Calculated properties

Calculations on ordered Sc0.8In0.2N (110) in No. 139 (6.8 Å thick) with DFT-PBE yield a surface energy of 1.05 J/m^2. Calculations on a neutral gallium antisite on the phosphorus site (site 2 of 3) in ordered GaAs0.5P0.5 in No. 156 (36-atom cell, chemical potentials of the pure elements) with DFT-PBEsol yield a formation energy E_f of 2.25 eV. With DFT (LDA), we obtain for a (110) film of Ga2Cu (about 10 Å thick, with Co for the outermost Ga) a magnetic moment per atom of 0.37 μB/atom. With DFT-PBE, we obtain for Ga2Al2P3As in No. 38 a V/N of 21.5 Å³/atom.